Calculated properties

crystal	case	method	remark	reverse activation barrier from the separately adsorbed products [eV]
the reaction Si2H6* + F* → SiH3SiH2* + HF* on Mo(110) precovered with 7.1 F per nm²	1.12 nm² cell	rev-vdW-DF2	this method missed its lab check on clean surfaces' barriers; the layer rearranges into a higher form than its reference, and a lower one may exist; an adsorbed state may be short-lived; an adsorbate has partly split	1.68